DFT results

- O_i in amorphous InGaZnO4 generated with a cooling rate of 270 K/ps, at a site where it rests at charge 0 as a peroxide ion, with O bonded to Zn at 2.00 Å, In at 2.07 Å, Ga at 2.30 Å, and O bonded to Ga at 1.95 Å, In at 2.31 Å, In at 2.56 Å: DFT-r2SCAN (remark: a learned potential made the glass; not checked against measurements, and a related check on crystals missed; a single hole may be bound too weakly; one site in one model; includes a lasting rearrangement of the glass) effective correlation energy U -0.26 eV
- interstitial C near the interface of SiO2 on the polar faces of 4H-SiC, 6.1 Å into the 4H-SiC from interface 2, the C face, (000-1), of 4H-SiC against SiO2, bonded to 1 C + 2 Si at charge +2, bonded to 4 Si at charge -2: DFT-r2SCAN (remark: one site in one model; a lower state of another sort isn't counted; the same calculation in HSE06 missed its lab check) defect effective U parameter centered on charge state +1 0.67 eV